Calculated properties

Task: estimate the r²SCAN result for Cl substituting for Al at the Σ9 (221)[1-10] symmetric tilt grain boundary in CsCl-type NiAl (substituting for Al 0.4 Å from the boundary plane, one solute atom per 0.74 nm²) (remark: not checked against measurements).
Answer: bulk-to-segregation-site energy difference for the solute, substitutional in bulk NiAl as reference (negative = exothermic segregation) -1.56 eV